Computed values

* unsupported 2-cation-layer (010) slab cleaved from ferroelectric o-ZrO2 (Pca21), polarization along c, fluorine substituted for oxygen 2:1 on both surfaces, 2 O replaced per surface per 27 Å² cell: r2SCAN+rVV10 (remark: not checked against measurements; it may have no barrier to the lower form; only metastable) relative polar displacement (film center/bulk, along P_bulk) 98 %, magnitude of the in-plane cation off-centering relative to the anions at the slab center 0.282 Å, absolute out-of-plane polar displacement of the cations with respect to the anions at mid-film 0.000 Å
* CuCl(110), ligand transfer Cl* + HBr → Br* + HCl, which hands Br to a top Cu atom (originally bonded to 3 Cl), 1.60 nm² surface cell: HSE06-D3(BJ)//r2SCAN+rVV10 (remark: r2SCAN+rVV10 missed its lab check on barriers; a lower path may exist; the whole slab distorted, so it may not be the real surface) ΔE‡ relative to the adsorbed state 0.46 eV, saddle-point energy relative to the separated reactants 0.03 eV, reverse activation energy from the adsorbed products 0.69 eV, overall energy barrier, desorption included (largest energy rise from any state to any later state) 0.46 eV
* HfSiO4 (I41/amd), Ti on Hf's site next to a vacancy of Hf, charge 0, atom: O with 1 O at 1.49 Å and 1 Si at 1.70 Å, 1.9 Å from the defect: HSE06 ΔSCF on r2SCAN geometries (remark: such values missed their lab check) O 1s core-level shift relative to the perfect crystal 2.02 eV
* alpha-aluminum(III) oxide, Ir substituting for Al (Ir_Al), charge -2, spin 1, about C3 symmetry, nucleus: Al with 6 O at 1.91 to 1.93 Å, 2.7 Å from the atom with the most spin: DD-PBE0 on HSE06 geometries (remark: this charge is never the stable one; the isotropic part lacks core polarization) a_iso(²⁷Al) -3.25 MHz, axial part b of the aluminum-27 hyperfine interaction (A∥ = A_iso + 2b) 0.70 MHz
* a-InGaO (In:Ga = 1:1), O atom (bonded to 1 In and 2 Ga at 1.81 to 2.12 Å), pristine, quenched model 7: LAK on r2SCAN geometries (remark: such values missed their lab check; a learned potential made the glass) nuclear quadrupole coupling constant C_Q of ¹⁷O 5.04 MHz
* beta-trisilicon tetranitride (P63/m), vanadium substituting for Si, charge 0, spin 1/2, about Cs symmetry, nucleus: N with 2 Si at 1.72 Å and 1 V at 1.87 Å, 1.87 Å from the atom with the most spin: PBEsol on HSE06 geometries ¹⁴N isotropic hyperfine coupling constant -3.88 MHz, nitrogen-14 anisotropic hyperfine parameter (A∥ − a)/2 1.78 MHz, ¹⁴N nuclear quadrupole coupling constant -1.41 MHz, integrated spin magnetization in the atom's Voronoi volume 0.031 electrons
* a-InZnO (In:Zn = 1:2), O atom (neighbours Zn at 1.95 Å (which has 4 O), Zn at 1.98 Å (4 O), In at 2.09 Å (5 O), In at 2.21 Å (5 O)), pristine, quenched model 3: DFT-r2SCAN (remark: not checked against measurements; a learned potential made the glass) initial-state chemical shift of the O 1s binding energy from its mean in the defect-free film 0.04 eV
* Ge-Ge bond oxidation by aqueous H2O2 in wet etching of germanium (modeled as a GeH2(GeH3)-GeH3 cluster), +1 explicit H2O, [etchant] = 1 M, one-step oxidation mechanism: r2SCAN-D4/SMD//B3LYP-D4 (remark: this method missed its lab check; another saddle is lower in this method; ωB97M-V's barriers for Ge and SiGe are far above those from measured etch rates) Gibbs energy of activation at 25 °C taken as the largest increase from the reactants or any preceding minimum 154.2 kJ/mol, log10 of the reaction rate per bond in 1/s from the Eyring equation at 25 °C with 1 M etchant -14.2
* single Rh adatom at a close-packed step of Al(100): transition-state theory on PBEsol with r2SCAN+rVV10's prefactor (remark: the same calculation in r2SCAN+rVV10 missed its lab check on barriers; the adatom is metastable, as it's lower once it enters or rearranges the surface; the prefactor is assumed, and may be tenfold off) k_edge per path for hopping along the step foot (T = 25 °C) 0.77 s⁻¹, k_edge per path for hopping along the step foot (T = 100 °C) 250 s⁻¹, k_edge per path for hopping along the step foot (T = 250 °C) 180000 s⁻¹, k_edge per path for hopping along the step foot (T = 400 °C) 6.7e+06 s⁻¹
* magnesium and silicon co-doped zinc blende Al0.75Sc0.25N, 4.17 at.% Mg and 4.17 at.% Si on the cation sublattice, zero external stress, random alloy modelled by one Al32Sc12Si2Mg2N48 SQS: DFT-PBEsol (remark: not checked against measurements) energy relative to the wurtzite-type (B4) structure 103.4 meV per formula unit
* cubic yttrium sesquioxide, F-Hf pair (F_O–Hf_Y), charge -1, spin 1/2, on the Y site with 6 O at a mean 2.28 Å, about C1 symmetry, nucleus: F with 3 Y at 2.26 to 2.38 Å, part of the defect, 2.32 Å from the atom with the most spin: PBEsol on HSE06 geometries (remark: in a test radical the isotropic part was over 25% off the all-electron value) isotropic ¹⁹F hyperfine coupling constant 12.0 MHz, ¹⁹F dipolar hyperfine coupling T (A∥ = A_iso + 2T) 2.61 MHz
* freestanding (-111)-oriented monoclinic Hf0.5Zr0.5O2 (P21/c) thin film with a thickness of 8 cation layers, alternating Hf and Zr planes, 4 O per surface per 44 Å² cell replaced by 2 F each: r2SCAN on r2SCAN+rVV10 geometries (remark: not checked against measurements) magnitude of the vacuum potential step across the slab 0.01 eV
* gaseous CuClBr, name: bromochlorocopper: G0W0@ωB97X-D3(BJ)//ωB97X-D3(BJ) (remark: not checked against measurements) ionization energy of occupied level 13, counted from the highest, degenerate levels grouped 13.9 eV, ionization energy of occupied level 14, counted from the highest, degenerate levels grouped 14.0 eV, ionization energy of occupied level 15, counted from the highest, degenerate levels grouped 14.4 eV, ionization energy of occupied level 16, counted from the highest, degenerate levels grouped 14.9 eV, ionization energy of occupied level 17, counted from the highest, degenerate levels grouped 15.0 eV, ionization energy of occupied level 18, counted from the highest, degenerate levels grouped 15.2 eV
* surface reaction MoO2Cl2(a) → MoO2Cl(a) + Cl(a) on the Si termination of tetragonal MoSi2(112) in the presence of 8.1 preadsorbed Cl atoms per nm², surface cell area 1.24 nm²: RPBE//rev-vdW-DF2 (remark: the layer has a lower arrangement that the search missed; the surface itself rearranges; the layer rearranges into a higher form than its reference, and a lower one may exist; may include a further rebuilding of the surface; any barrier to entering the layer is left out; no saddle was found on the path) Ea,app along the proposed path (gas-phase reactant as reference) 2.21 eV
* 4H-carborundum (P63mc), F-Si pair (F_C–Si_C), 4H polytype, charge 0, spin 1/2, on the quasi-cubic site of C and the quasi-cubic site of C, about C1 symmetry, nucleus: C with 4 Si at 1.86 to 1.91 Å, 1.86 Å from the atom with the most spin: r2SCAN on HSE06 geometries (remark: in a test radical the isotropic part was over 25% off the all-electron value) isotropic ¹³C hyperfine coupling constant 48.6 MHz, dipolar ¹³C hyperfine coupling constant T (A∥ = a_iso + 2T) 4.44 MHz
* gas-phase ligand exchange Ta((CH3)3CN)(N(CH3)2)3 + BH3 → TaH((CH3)3CN)(N(CH3)2)2 + BH2N(CH3)2: transition-state theory with Eckart tunneling on PBE0-D3(BJ)//ωB97X-D3(BJ) (remark: not checked against measurements; in ωB97M-V at 300 °C it's limited by collisions, so only an upper bound; overstated, as the saddle lies below the reactants) log10 of the high-pressure-limit rate constant (cm³ molecule⁻¹ s⁻¹) at 100 °C -9.2, log10 of the high-pressure-limit rate constant (cm³ molecule⁻¹ s⁻¹) at 200 °C -9.2, log10 of the high-pressure-limit rate constant (cm³ molecule⁻¹ s⁻¹) at 300 °C -9.1, log10 of the high-pressure-limit rate constant (cm³ molecule⁻¹ s⁻¹) at 400 °C -9.1